crystal	symmetry	system	functional	remark	result
Ar at the Σ17 (530)[001] STGB in bcc Mo	-	one segregated atom for every 0.87 nm² of boundary	GGA-PBEsol	only its sign in r2SCAN was checked against measurements	Rice-Wang change in the work of separation per solute atom (negative if embrittling) (solute at its most stable site on either fracture surface) -6.30 eV
cubic PtAl2	Fm-3m	bound I–vacancy pair, with the vacancy on the Pt site,, I coordination: 8 Al, incl. E_f(V_Pt) vs. elemental Pt, I source: HI, H2 released	r2SCAN+rVV10 on rescaled r2SCAN geometries	not checked against measurements	solution energy (without zero-point energy) 3.28 eV; solution energy (with zero-point energy from r2SCAN) 3.29 eV